DFT results

Crystal & Symmetry & System & Theory & Result \\
\hline
AgAlSiSe4 & I-4 & - & r²SCAN & formation energy -0.6 eV/atom \\
Nb2Pd3 & Immm & uniaxial strain ∥ [010]: +1.5% & r²SCAN & density of states N(E) averaged over approximately EF ± 0.2 eV 0.696 states/eV per atom; strain energy per atom 1.809 meV per atom; tension-positive uniaxial stress 2.376 GPa \\
CsHI2 & C2/c & - & DFT-LDA & aggregate shear-wave velocity VS 0.937 km/s; θD^el 91.05 K \\
Cd4HgZnTe6 & P3m1 & - & GGA-PBEsol & modulus of rigidity (Hill average) 14.56 GPa; Hill Young's modulus EH 39.16 GPa; elastic stiffness c11 61.76 GPa; elastic stiffness c12 34.06 GPa; elastic stiffness c13 27.99 GPa \\